According to RPBE on r2SCAN geometries, Ca migration by the vacancy mechanism in Mo3Si (Pm-3n) (on Mo's site, paired with a vacancy of Mo) (remark: not checked against measurements) has a vacancy–solute binding energy, positive for attraction of 1.65 eV.

According to rev-vdW-DF2, the band of the O-H stretch of weakly hydrogen-bonded OH bonded to Ga (one mode per cell) at the reacting site before the step O-H* + WF6 → O-WF5* + HF on amorphous InGaZnO4 with 6.9 OH per nm² (1.2 nm² cell) (remark: not checked against measurements; one small patch, and a learned potential made the glass) has an IR intensity per cell with the field normal to the surface of 6.0 km/mol.

At the r2SCAN on HSE06 geometries level, the Ge–vacancy pair in C (Fd$\bar{3}$m) (charge 0, spin 1, about D3d symmetry, nucleus: C with 4 C at 1.53 to 1.56 Å, 1.53 Å from the atom with the most spin, mean of 6 alike) (remark: in a test radical the isotropic part was over 25% off the all-electron value) shows an isotropic HFCC for ¹³C of -4.44 MHz and a dipolar ¹³C hyperfine coupling constant T (A∥ = a$_{iso}$ + 2T) of 0.45 MHz.

At the r2SCAN+rVV10//rev-vdW-DF2 level, the conversion of 10 TiF$_{4}$ and 12 SiHCl$_{3}$ gas molecules into one formula unit of solid TiSi$_{2}$ plus 9 TiCl$_{4}$, 10 SiF$_{4}$ and 6 H$_{2}$ in the gas phase (remark: this method missed its lab check, putting depositions too far uphill) shows a ΔE$_{rxn}$ (electronic) of -12.93 eV, a reaction free energy at 200 °C with each gas at 1 bar of -13.19 eV, a reaction free energy at 300 °C with each gas at 1 bar of -13.23 eV and a reaction free energy at 400 °C with each gas at 1 bar of -13.30 eV.

According to transition-state theory on ωB97M-V//r2SCAN+rVV10, the reaction TiCl3* → TiCl2* + Cl* (further dissociation; following TiCl4 → TiCl3* + Cl*; the grafted Ti is bonded to two O of the surface) on adsorbate-free monoclinic ZrO$_{2}$($\bar{1}$11) (periodic surface cell, 1.33 nm²) (remark: not checked against measurements) has a common logarithm of the reaction rate constant over the barrier (s⁻¹) at T = 100 °C of 11.4, a common logarithm of the reaction rate constant over the barrier (s⁻¹) at T = 200 °C of 11.6, a common logarithm of the reaction rate constant over the barrier (s⁻¹) at T = 300 °C of 11.8 and a common logarithm of the reaction rate constant over the barrier (s⁻¹) at T = 400 °C of 11.9.

According to r2SCAN meta-GGA, vacancy-assisted Sb migration in Ti$_{2}$AlN (P6$_{3}$/mmc) (substituting for Al, as a complex with a vacant Al site) (remark: this method missed its lab check; diffusion in real samples may be far faster) has an activation energy for diffusion including the vacancy formation energy relative to bulk aluminum of 3.65 eV.

At the r2SCAN on rescaled PBEsol geometries level, a free-standing 1.8 nm thick (111) film of Ni (Fm-3m) (9 atomic layers, 300 K, current along [10-1]) (remark: not checked against measurements) shows a conductance per unit width in the ballistic limit of 35.2 G₀/nm, a ballistic conductance per unit cross-sectional area of 1.51 ×10¹⁵ S/m², a bulk-normalized ballistic conductance per area of 0.890, an electrical conductivity normalized to the bulk value for the same constant relaxation time of 0.900 and a G↑/(G↑ + G↓) in the ballistic limit (↑ = majority spin) of 37 %.

According to HSE06 on r2SCAN geometries, a Zn atom (bonded to 3 O; 3.89 Å from the defect) at interstitial H (charge +1; as a hydroxyl; nearest metals Zn at 2.3 Å, Zn at 2.4 Å, Ga at 2.6 Å, Zn at 2.7 Å and Zn at 3.1 Å) in non-crystalline Ga-Zn oxide of metal composition Ga:Zn = 1:2 (remark: such values missed their lab check; a learned potential made the glass; includes a lasting rearrangement of the glass) has a ⁶⁷Zn NQCC (C_Q) of 53.7 MHz.

According to RPBE//rev-vdW-DF2, Me-amd* + O* → CH$_{3}$NC(CH$_{3}$)NCH$_{2}$* + OH* on Co(0001) (Me-amd: N,N'-dimethylacetamidinate) (remark: not checked against measurements) has a reaction energy for separately adsorbed reactants and products of 0.32 eV.

According to LAK ΔSCF on r2SCAN geometries, an O atom (neighbours In at 2.16 Å (which has 5 O), In at 2.18 Å (4 O), In at 2.27 Å (5 O), In at 2.30 Å (6 O); 2.48 Å from the defect) at an O vacancy holding one H (charge +1; as H on metal; the missing O was bonded to 2 In and 1 Ga; nearest metals In at 1.9 Å, Ga at 2.0 Å, In at 2.5 Å, In at 3.4 Å and In at 3.4 Å) in amorphous In-Ga oxide (In:Ga = 2:1) (remark: not checked against measurements; a learned potential made the glass; without the cell's charged background, about 0.2 eV higher per unit of positive charge) has an O 1s chemical shift in binding energy, referenced to the average of all O sites in the defect-free film of 0.30 eV.

At the HSE06 hybrid DFT level, a Sn-on-P substitution in GaP (ground-state structure at each charge state q) (remark: not checked against measurements) shows a change in charged-state formation energy at E$_{F}$ = VBM, q = -1, hydrostatic ΔV/V = -1.5% of 130 meV, a change in charged-state formation energy at E$_{F}$ = VBM, q = -1, hydrostatic ΔV/V = +1.5% of -128 meV, a change in defect formation energy at -2% biaxial strain in the (001) plane, most favorable orientation, charge state -1, Fermi level at the VBM of 114 meV, a change in defect formation energy at +2% biaxial strain in the (001) plane, most favorable orientation, charge state -1, Fermi level at the VBM of -334 meV, a ΔE$_{form}$ (-1% strain, uniaxial stress ∥ [110], q = -1, E$_{F}$ at VBM, most stable orientation) of -12 meV and a ΔE$_{form}$ (+1% strain, uniaxial stress ∥ [110], q = -1, E$_{F}$ at VBM, most stable orientation) of -82 meV.

At the r2SCAN meta-GGA level, an In atom (with a share of the trapped electrons; neighbours O at 2.08, 2.21, 2.22 and 2.32 Å; nearest metal Zn at 2.71 Å; 2.45 Å from the defect) at an O vacancy holding one H (charge -1; as H on metal; the missing O was bonded to 2 In and 1 Ga; nearest metals Ga at 2.0 Å, In at 2.4 Å, In at 2.4 Å, Zn at 3.1 Å and Ga at 3.1 Å) in amorphous indium gallium zinc oxide with an atomic ratio of In:Ga:Zn = 2:1:3 (remark: a learned potential made the glass; it may ionize in a larger cell; metals trap two of the electrons, and in HSE06 such forms are almost never as stable as charge +1; includes a lasting rearrangement of the glass) shows an increase in s-electron count within the atomic sphere relative to the same atom without the defect of 0.11.

At the PBE0-D4//rev-vdW-DF2 level, solid Mn(C11H25NPTe)2 (C11H25NPTe has SMILES CC(C)[N-]P(=[Te])(C(C)(C)C)C(C)(C)C) (P21/c molecular crystal with 4 formula units in the primitive unit cell) (remark: the same calculation in rev-vdW-DF2 missed its lab check on differences between like compounds; the crystal's bond lengths may be wrong, to judge by measurements) shows an energy of sublimation in the static-lattice approximation of 132.9 kJ/mol, a heat of sublimation at 298 K (approximated as static energy − 2RT) of 127.9 kJ/mol and a D4 vdW part of the vibrationless sublimation energy of 153.2 kJ/mol.

At the HSE06 hybrid DFT level, the complex formed by a Ca-on-Y substitution and a Ge-on-Y substitution in cubic Y$_{2}$O$_{3}$ (charge +2, spin 1, on the Y site with 6 O at a mean 2.28 Å and the Y site with 6 O at a mean 2.28 Å, about C1 symmetry, nucleus: Y with 6 O at 2.20 to 2.46 Å, 4.7 Å from the atom with the most spin) (remark: the isotropic part lacks core polarization) shows an yttrium-89 principal hyperfine coupling closest to zero of 4.04 MHz, an intermediate-magnitude principal value of the ⁸⁹Y hyperfine tensor of 4.17 MHz and a ⁸⁹Y principal hyperfine coupling constant (largest in magnitude) of 4.34 MHz.

According to r2SCAN meta-GGA, an O atom (bonded to 2 Al at 1.77 to 1.87 Å and 1 W at 2.53 Å; bonded to the added W; 4.6 Å into the amorphous Al2O3 from the electrode's outer plane) at W on Al's site (2.4 Å into the amorphous Al2O3 from the electrode's outer plane) in a stack of amorphous Al2O3 between W(110) electrodes with 6.2 more O per nm² (remark: one small model of the interface; the stack has a lower, rebuilt form; includes a wider rearrangement of the stack) has an O Bader charge (ground state) of -1.63 e and an occupancy gain of the atom carrying the core hole (states within about ±1 eV of E$_{F}$) of 0.00.

According to r2SCAN+rVV10, interstitial C in ordered AlSb$_{0.5}$As$_{0.5}$ (P$\bar{4}$m2) (ordered alloy) has a Bader charge on C for defect charge state q = +1 of -1.70 e, a Bader charge on C for defect charge state q = 0 of -1.86 e and a Bader charge on C for defect charge state q = -1 of -1.88 e.

According to PBEsol on HSE06 geometries, the complex formed by a C-on-N substitution and a C-on-N substitution in c-BN (charge +1, spin 1/2, about C2v symmetry, nucleus: C with 3 B at 1.57 to 1.59 Å, part of the defect and with the most spin, mean of 2 alike) has an isotropic HFCC for ¹³C of 6.57 MHz, a dipolar ¹³C hyperfine coupling constant T (A∥ = a$_{iso}$ + 2T) of 12.4 MHz and a spin-up minus spin-down electron count in the atom's Voronoi cell of 0.102 electrons.

At the LAK on r2SCAN geometries level, an O atom (bonded to 1 Ga and 3 Zn; 3.90 Å from the defect) at interstitial H (charge -1; as H on metal; nearest metals Ga at 1.6 Å, Zn at 2.2 Å, Ga at 2.5 Å, Zn at 2.9 Å and Zn at 3.0 Å) in non-crystalline Ga-Zn oxide of metal composition Ga:Zn = 1:1 (remark: such values missed their lab check; a learned potential made the glass; usually not the lowest form at this charge) shows a ¹⁷O QCC (C_Q) of 2.34 MHz.

According to r2SCAN meta-GGA, Cu on B's site in cubic BAs (F-43m) (charge -2) (remark: such values missed their lab check; one k-point can split like atoms by about 0.3 eV) has an As 3d ΔBE (initial state, defective minus perfect crystal, 4-atom average at 2.2 Å from the defect center) of -1.80 eV.

According to HSE06 hybrid DFT, the complex formed by a Na-on-Ca substitution and interstitial H in cubic CaF$_{2}$ (ground-state structure at each charge state q) (remark: the supercell may bias an open shell's anisotropy; not checked against measurements) has a change in charged-state formation energy at E$_{F}$ = VBM, q = +1, hydrostatic ΔV/V = -1.5% of 59 meV, a change in charged-state formation energy at E$_{F}$ = VBM, q = +1, hydrostatic ΔV/V = +1.5% of -65 meV, a change in defect formation energy at -2% biaxial strain in the (001) plane, most favorable orientation, charge state +1, Fermi level at the VBM of 72 meV, a change in defect formation energy at +2% biaxial strain in the (001) plane, most favorable orientation, charge state +1, Fermi level at the VBM of -188 meV, a ΔE$_{form}$ (-1% strain, uniaxial stress ∥ [110], q = +1, E$_{F}$ at VBM, most stable orientation) of 6 meV and a ΔE$_{form}$ (+1% strain, uniaxial stress ∥ [110], q = +1, E$_{F}$ at VBM, most stable orientation) of -50 meV.

According to r2SCAN meta-GGA, argon trapped by the iridium vacancy in IrO$_{2}$ (P4$_{2}$/mnm) (Ar in 6-fold O coordination) has a net Bader charge of argon of 0.25 e and a V$_{Bader}$(Ar) of 15.2 Å3.

At the RPBE//rev-vdW-DF2 level, the reaction Mo(C6H6)(CO)3* → Mo(C6H6)(CO)2* + CO* on Mo(110) precovered with 9.1 NH per nm² (1.75 nm² cell) (remark: the layer rearranges into a lower form than its reference; the barrier may be too high, as the path starts above the reactants' lowest state; counts from the reactant's rearranged layer; the top may be too high, as its layer is in a higher form than the reactant's) shows an E$_{TS}$ − E$_{IS}$, with the adsorbed reactant as initial state of 1.22 eV.

At the rev-vdW-DF2 level, substitutional Sn at the Si site 2.1 Å below the Sc-terminated ScSi(010) surface (axis convention c < a < b) (remark: this method missed its lab check on pure metals) shows a substitutional defect formation energy with chemical potentials from solid α-Sn and solid Si of 0.90 eV.

At the rev-vdW-DF2 level, Al(N(CH3)2)3 adsorbed on Al/Ni-terminated NiAl(110) precovered with 21.9 Ni per nm² (cell cross-section 1.64 nm^2) (remark: this method missed its lab check on clean surfaces; the program warned about an electronic state) shows an adsorption energy (negative values indicate binding) of -3.59 eV and a ΔE$_{ads}$ relative to the clean surface (positive = weaker adsorption) of -1.02 eV.